DFT results

Crystal; Case; Functional; Remark; Electric quadrupole coupling constant C_Q of the O-17 nucleus [MHz]
InGaZnO4 quenched into the amorphous state at 270 K ps⁻¹; "O atom (bonded to 2 In and 2 Zn; 2.96 Å from the defect) at interstitial H (charge +1; as a hydroxyl; nearest metals Zn at 2.4 Å, Zn at 2.5 Å, Zn at 2.6 Å, Ga at 2.6 Å and In at 2.6 Å)"; HSE06 on r2SCAN geometries; "such values missed their lab check; a learned potential made the glass"; -2.18